We ran r²SCAN on ZnRh<sub>6</sub>Sc<sub>5</sub> [Immm] and found that its d<sub>NN</sub>(Sc–Rh) is 2.65 Å and its d<sub>NN</sub>(Rh–Zn) is 2.74 Å.